Q: What does DFT-r2SCAN give for tetragonal UNiC2 (space group P4/nmm)?
A: The free-carrier plasma frequency is 1.84 eV, the r.m.s. Fermi speed is 2.47 ×10⁵ m/s, the ρλ is 41.3 ×10⁻¹⁶ Ω m², the smallest intraband plasma frequency is 1.29 eV, the highest plasma frequency ωp in any direction is 2.06 eV and the product of resistivity and electron mean free path along the most favourable axis is 33.4 ×10⁻¹⁶ Ω m².